Simulation summary

reaction MoCl5* + Si* → MoCl4* + SiCl* on Si-terminated hexagonal MoSi2(10-11)
functional: rev-vdW-DF2
remark: the surface itself rearranges
stretched Mo-Cl bond length in the TS geometry (bond breaking): 2.65 Å
length of the forming Cl-Si bond in the transition state: 2.56 Å
imaginary frequency of the transition state (magnitude, rigid slab): 81 1/cm
net charge on the adsorbate at the saddle point (Bader partitioning): -1.42 e
ZPE(TS) − ZPE(reactant state): -0.03 eV

enargite-type Cu3SbS4, crystal structure from r²SCAN, lattice constants ordered c < b < a
functional: PBEsol + Boltzmann transport with a constant mean free path
remark: the same calculation in r2SCAN missed its lab check; its Fermi surface is small, so slight doping could change this greatly; it has a gap, or nearly one, in some functional, so may be no metal
ordinary low-field Hall coefficient RH for B ∥ a at 295 K (negative for electrons): 45.4 ×10⁻¹⁰ m³/C
ordinary Hall coefficient for B ∥ b and ωcτ ≪ 1 at 295 K (RH < 0 for electrons): -31.4 ×10⁻¹⁰ m³/C
ordinary Hall coefficient R0 in the low-field limit (T = 295 K, H ∥ c, negative for electrons): -127 ×10⁻¹⁰ m³/C
ordinary ⟨RH⟩ (295 K, B → 0, orientation average): -37.7 ×10⁻¹⁰ m³/C

Mo (110), bare, reaction Hacac → C5H7O2* + H* (by C-H scission; Hacac = acetylacetone (enol)), surface cell area 1.12 nm², p = 10 Pa
functional: transition-state theory on rev-vdW-DF2//r2SCAN+rVV10
remark: this method missed its lab check on sticking probabilities
log10 of net reaction events per site per second at 150 °C, disregarding competing reactions: 4.4
log10 of net reaction events per site per second at 250 °C, disregarding competing reactions: 4.4
log10 of net reaction events per site per second at 350 °C, disregarding competing reactions: 4.3
log10 of net reaction events per site per second at 450 °C, disregarding competing reactions: 4.3

tantalum arsenide (I4_1md), suspended (112)-oriented film, 0.67 nm in thickness,, Ta-terminated upper face, dissimilar lower face, 6 atomic layers
functional: PBEsol + non-self-consistent spin-orbit coupling on rescaled r2SCAN geometries
remark: functionals differ widely on its moments
g(EF), electronic density of states per atom at the Fermi level: 0.773 states/(eV atom)

gaseous PtOBr⁺, triplet, cation of: bromooxoplatinum
functional: r2SCAN-D4//ωB97X-D3(BJ)
remark: the singlet is spin-contaminated, so the true gap may differ much
E(singlet) − E(triplet): 0.48 eV

ZrCu2Zn (Fm-3m), r2SCAN structure
functional: LAK + Boltzmann transport with a constant mean free path
remark: not checked against measurements
transverse ordinary magnetoresistance Δρ/ρ0 (three-axis mean, B × mean free path = 100 T·nm): 0.88 %
transverse ordinary magnetoresistance Δρ/ρ0 (three-axis mean, B × mean free path = 1000 T·nm): 46 %
relative resistivity change from orbital motion in a longitudinal magnetic field, averaged over three axes at Bℓ = 100 T nm: 0.21 %
relative resistivity change from orbital motion in a longitudinal magnetic field, averaged over three axes at Bℓ = 1000 T nm: 4.2 %

V_O in an Ru(0001)/a-SiO2/Ru(0001) stack with 1.1 extra O atoms per nm², amorphous SiO2 region, 3.8 Å away from the last atomic plane of the electrode at interface 1, bonded to 2×Si, 10.5×10¹³ cm⁻²
functional: DFT (r2SCAN)
remark: one site in one model; only its sign was checked against measurements
shift in electron barrier height (positive if the EWF increases): 0.04 eV

clean NiAl(110), Hf atom (bonded to 3 N and 5 C) of intact adsorbed HfCp(NMe2)3, adsorbate coverage of 1.08 per nm²
functional: PBEsol ΔSCF on r2SCAN+rVV10 geometries
remark: not checked against measurements; the hole is probably overscreened in this small cell; a charge-transfer final state, so the main line may lie higher; less sure for a transition metal in a compound
core-level Hf 4f7/2 binding-energy shift (relative to Hf bonded to 3 N and 5 C in gaseous HfCp(NMe2)3, after adding the adsorbate-free surface's work function): 0.67 eV